Computed values

compound & symmetry & system & method & result & observed \\
\hline
CrO$_3$ & R3 & - & HSE06 & calculated minimum direct band gap 2.17 eV & CrO3 (Ama2): optical gap 2.0 eV (crystalline) \\
PbCl$_2$ & Fm$\bar{3}$m & - & DD-RSH-CAM with spin-orbit coupling & calculated excess of the smallest direct bandgap over the fundamental bandgap at the DD-RSH-CAM level 1.09 eV & - \\
NaOs$_2$O$_6$ & Fm$\bar{3}$m & - & r²SCAN & V/N 12 Å3/atom & - \\
BaHfSe$_3$ & R$\bar{3}$c & - & r2SCAN+rVV10 & density 6.61 g cm⁻³; atomisation energy per atom 5.30 eV atom⁻¹ & - \\
BeCO$_3$ & Cc & - & HSE06 & calculated minimum direct band gap 7.98 eV; density 2.12 g cm⁻³ & - \\
KLi$_2$CuO$_2$ & C2/m & - & HSE06 & calculated band gap E$_g$ 3.6 eV & - \\
SBr$_2$ & Fdd2 & - & r2SCAN+rVV10 & V/N 31 Å3/atom & - \\
PtReF$_6$ & C2/m & - & r²SCAN & maximum local magnetic moment 1.32 μB; magnetization 0.00 T; min(E$_{non}$-FM) − E$_{FM}$ -7.7 meV per magnetic atom & - \\
Cd$_2$ClF$_3$ & Cmcm & - & HSE06 & V/N 18 Å3/atom & - \\
La$_2$Hg$_3$Zn & P6/mmm & - & r²SCAN & maximum local magnetic moment 0.07 μB; magnetization 0.02 T; absolute DOS spin polarization at E$_F$ 17 %; min(E$_{non}$-FM) − E$_{FM}$ 0.0 meV per magnetic atom & - \\
La$_2$ThPt$_3$Ge$_3$ & Amm2 & - & r²SCAN & V/N 23 Å3/atom & - \\
Cs$_2$ZnSiTe$_4$ & I$\bar{4}$2m & - & r²SCAN & formation energy -0.8 eV atom⁻¹ & - \\
CsCaRu$_4$Sb$_4$ & P4/mmm & - & the learned potential PET-MAD, at its own relaxed structure and not DFT's & equilibrium volume predicted by a machine-learned interatomic potential 25.10 Å3/atom; E$_f$ (MLIP energies, MLIP-relaxed geometries) -0.336 eV atom⁻¹; MLIP energy above competing phases (MLIP-relaxed structures) 100 meV atom⁻¹ & - \\
Ni$_{11}$Fe$_4$S$_{16}$ & P$\bar{3}$m1 & double counting: fixed, kelvin: 600 & PBEsol+DMFT at 600 K with a fixed double counting, paramagnetic & band gap of the paramagnetic state from DMFT 0.0 eV; maximum persistent local magnetic moment along one axis in the paramagnetic state (DMFT) 2.8 μB; largest equal-time local moment ⟨m_z²⟩^(1/2) from dynamical mean-field theory (DMFT) 3.00 μB & - \\
LaIr$_2$Si$_2$ & I4/mmm & - & r²SCAN & formation energy -0.9 eV atom⁻¹ & - \\
KLaVO$_4$ & P4/nmm & - & r2SCAN+rVV10 & V/N 14 Å3/atom & - \\